LDA gives In2Sn2Te5 in P-3m1 a D(E) averaged from about 0.2 eV below to about 0.2 eV above E_F of 0.273 states/eV per atom. PBEsol gives Cu3TeF8 in C222 an atomic volume of 15 Å³ per atom. HSE06 gives Ni4MnPd4 in I4/mmm a magnetization M of 1.0 μB per atom. MS-B86bl gives VPd2Au in P4/mmm a computed E_g of 0.0 eV. MACE-MPA-0 (machine-learned potential) gives Au7Pd2In2 in Immm (remark: without LO-TO splitting) a highest phonon wavenumber at q = 0 (without LO–TO splitting) of 141 1/cm. r2SCAN gives V10CuAu in C2/m an atomic volume of 13 Å³ per atom. BEEF-vdW predicts that Ti2CrTe4 in C2/m (spins parallel) has a magnetization M of 0.3 μB per atom. r2SCAN gives Sn5Co2Y4 in C2/m a D(E) averaged from about 0.4 eV below to about 0.4 eV above E_F of 0.599 states/eV per atom.